## As₂Rh₅Y [#71]
r2SCAN meta-GGA results
hyperbolic bandwidth: 0.00 eV
avg. Im ε_inter for λ from 800 to 2500 nm: 38

## CaIn₂Mg [#123]
r2SCAN meta-GGA results
hyperbolic bandwidth: 0.00 eV
avg. Im ε_inter for λ from 800 to 2500 nm: 36

## Mg2AgGa9 [P4/mmm]
r2SCAN meta-GGA results
hyperbolic bandwidth: 0.00 eV
avg. Im ε_inter for λ from 800 to 2500 nm: 104

## ordered Pt₂Sn₀.₅Si₀.₅ [#166]
r2SCAN meta-GGA results
hyperbolic bandwidth: 0.00 eV
avg. Im ε_inter for λ from 800 to 2500 nm: 30